DFT results

PBEsol ΔSCF on r2SCAN+rVV10 geometries predicts that a surface As atom (bonded to 3 Ga and As; 0.2 Å below the adsorbate-free surface's top heavy atom) beside reacted N2O (split into N2 (with no bond to the surface) and O (on Ga)) on bare (110) face of GaAs (0.74 nm⁻² coverage) (remark: its lab check passed, but had no case like this; its calibration, in a metal, may not carry over; other products may be lower) has an EB(As 3d5/2) (adsorbate-free surface E_vac = 0, calibrated to one experimental line) of 46.22 eV.
HSE06 ΔSCF on r2SCAN+rVV10 geometries predicts that a surface As atom (bonded to H and 3 In; 0.4 Å below the adsorbate-free surface's top heavy atom) beside the adsorbed product of the step NH3 → NH2* + H* (NH3 dissociates at a bond to H) on bare (110) face of InAs (0.64 nm⁻² coverage) (remark: its lab check passed, but had no case like this; its calibration, in a metal, may not carry over; the product may have lower forms) has an EB(As 3d5/2) (adsorbate-free surface E_vac = 0, calibrated to one experimental line) of 45.96 eV.
HSE06 ΔSCF on r2SCAN+rVV10 geometries predicts that a surface As atom (bonded to 2 Ga and In, and to Si of the adsorbate; 0.5 Å below the adsorbate-free surface's top heavy atom) beside reacted SiH2Cl2 (split into ClH2Si (on As) and Cl (on Ga)) on bare (110) face of In₀.₅Ga₀.₅As (0.69 nm⁻² coverage) (remark: its lab check passed, but had no case like this; the alloy is an ordered stand-in; its calibration, in a metal, may not carry over; other products may be lower) has an EB(As 3d5/2) (adsorbate-free surface E_vac = 0, calibrated to one experimental line) of 46.07 eV.